1. Na2CdSnSe2S2 [C2]: r2SCAN+rVV10 NN Sn–S separation 2.41 Å, NN Sn–Se separation 2.53 Å, NN Cd–S separation 2.55 Å, NN Na–S separation 2.80 Å
2. RbZnInBr4 [P21/m]: r2SCAN+rVV10 NN Zn–Br separation 2.38 Å, NN In–Br separation 3.24 Å, NN Rb–Br separation 3.36 Å